Calculated properties

1. Ca3NbN3 (Cmcm), neutral vacant Ca site (5-fold site), supercell of 28 atoms: HSE06 hybrid DFT theoretical gap between filled and empty levels 0.000 eV, largest spin moment on one atom 0.000 μB
2. Ta5Ru6Pt (Immm), (001) surface, 19.0 Å film: HSE06 hybrid DFT work function 4.68 eV
3. Sr2PAt (R-3m), neutral At-on-P antisite, vs. pure elements, 28 atoms/cell: r2SCAN meta-GGA (remark: doubtful) formation energy 1.56 eV
4. CuInSnTeSe3 (P1): HSE06 hybrid DFT theoretical band gap 1.20 eV
5. Fe5Co5PtNi (Imm2), neutral vacant Co site (site 2 of 5), supercell of 24 atoms: GGA-PBEsol density of states within about 0.4 eV of the Fermi level 0.834 states/eV per atom, spin polarisation near the Fermi level -54.70 %, net spin moment of the cell 44.95 μB, largest spin moment on one atom 2.952 μB
6. (001)-oriented Mg2Pd2Ga3 surface (C2/m), 12.4 Å thick layer: r²SCAN+SOC (remark: doubtful) density of states within about 0.2 eV of the Fermi level 0.333 states/eV per atom
7. AsNbO4 (Pc), neutral vacant O site (site 2 of 4), vs. pure elements, 24 atoms/cell: rSCAN (remark: doubtful: it includes the strain energy of another functional's geometry) formation energy 4.60 eV
8. CaPdPtGe2 (Cmme), In-for-Ge substitution (5-fold site), site fraction 1/12: r2SCAN meta-GGA density of states within about 0.4 eV of the Fermi level 0.436 states/eV per atom